Sc₃CuIn₃Si₂ (P-62m) was studied in PET-OMAD-S (machine-learned potential), where its mean atomic volume equals 18.7 Å3/atom.